Calculated properties

Within DFT (r2SCAN), CdInSc<sub>2</sub> [C2/m] is found to have a lattice parameter along the a axis of 7.061 Å, a unit-cell parameter b of 7.080 Å, a lattice parameter c of 3.531 Å, a theoretical density of 5.967 g/cm³, a ⟨d<sub>NN</sub>⟩ of 3.059 Å and a mean Cd–neighbor distance (12 nearest neighbors) of 3.217 Å.